Calculations on AgSrLiTe2 (P3m1) with DD-r²SCANH with spin-orbit coupling yield a DD-r²SCANH E_g(min. direct) − E_g(fundamental) of 0.00 eV.
With DD-r²SCANH, we obtain for Be5B2F16 (P-4) a DD-r²SCANH E_g(min. direct) − E_g(fundamental) of 0.00 eV.
With DD-r²SCANH with spin-orbit coupling, we obtain for SnLiF3 (P63mc) a DD-r²SCANH E_g(min. direct) − E_g(fundamental) of 0.07 eV.
With DD-r²SCANH with spin-orbit coupling, we obtain for Au2Na3O4F (C2/m) a DD-r²SCANH E_g(min. direct) − E_g(fundamental) of 0.32 eV.
With DD-r²SCANH with spin-orbit coupling, we obtain for Tl2Ag2TeS (Pmc21) a DD-r²SCANH E_g(min. direct) − E_g(fundamental) of 0.21 eV.
With DD-r²SCANH, we obtain for AlK2F5 (P4/mmm) a DD-r²SCANH E_g(min. direct) − E_g(fundamental) of 0.04 eV.
Calculations on TaCsB2O6 (Pmn21) with DD-r²SCANH with spin-orbit coupling yield a DD-r²SCANH E_g(min. direct) − E_g(fundamental) of 0.34 eV.
Calculations on beta-TaLi3O4 with DD-r²SCANH with spin-orbit coupling yield a DD-r²SCANH E_g(min. direct) − E_g(fundamental) of 0.08 eV.